{"formula": "wurtzite GaN", "sg": "P63mc", "case": "Li on Ga's site next to a vacancy of N, charge 0, spin 1/2, about Cs symmetry, nucleus: Ga with 3 N at 1.89 to 1.90 Å, 3.47 Å from the atom with the most spin", "xc": "PBEsol on HSE06 geometries", "remark": "this charge is never the stable one", "⁶⁹Ga quadrupolar coupling constant CQ [MHz]": 81.4, "Voronoi spin population of the atom [electrons]": 0.144}
{"formula": "β-gallium(III) oxide", "sg": "No. 12", "case": "C-Cl pair (C_O–Cl_O), charge 0, spin 1/2, on the O site with 3 Ga at a mean 1.91 Å and the O site with 4 Ga at a mean 2.01 Å, about Cs symmetry, nucleus: Ga with 5 O at 1.91 to 2.09 Å and 1 C at 2.19 Å, 2.19 Å from the atom with the most spin", "xc": "hybrid DFT (HSE06)", "remark": "this charge is never the stable one", "⁶⁹Ga quadrupolar coupling constant CQ [MHz]": 10.8, "asymmetry parameter of the electric-field-gradient (EFG) tensor": 0.00, "Voronoi spin population of the atom [electrons]": 0.087, "l = 0 projected spin population in the atom's PAW sphere [electrons]": 0.021, "net p-electron spin within the atom's projector augmented-wave sphere [electrons]": 0.041, "d-orbital spin population in the atom's PAW sphere [electrons]": 0.025}